First-principles data

formula & case & method & remark & result \\
\hline
Si–N bond cleavage by HF together with H$_{3}$O⁺ in the silicon nitride cluster model Si(NH$_{2}$)F$_{2}$-NH$_{2}$ in aqueous solution & 3 further explicit waters, etchant at 1 mol/L, its parts already together, associative path & ωB97M-V/SMD//B3LYP-D4 & this method missed its lab check & relative Gibbs energy of TS1 (Si-F bond forming and H transfer, 25 °C, separated reactants taken as zero) 9.8 kJ mol⁻¹ \\
Si-doped polar orthorhombic Hf$_{0.25}$Zr$_{0.75}$O$_{2}$ (Pca2₁) with Si on 3.12% of cation sites & stress-free, one quasi-random Zr24Hf7SiO64 cell, uniform polarization reversal through the tetragonal structure & HSE06 on r2SCAN+rVV10 geometries & not checked against measurements & switching barrier E$_{b}$ 11.9 meV per formula unit \\